{"formula": "Mn6V3NbTa2", "sg": "Cmmm, No. 65", "xc": "DFT-HSE06", "density of electronic states g(E) within roughly 0.4 eV on either side of the Fermi level [states/eV per atom]": 0.207}
{"formula": "WTe3Se8", "sg": "R-3m, No. 166", "xc": "r2SCAN+rVV10", "density of electronic states g(E) within roughly 0.4 eV on either side of the Fermi level [states/eV per atom]": 0.352, "largest normal-mode wavenumber at the simulation cell's Brillouin-zone center [1/cm]": 216.2}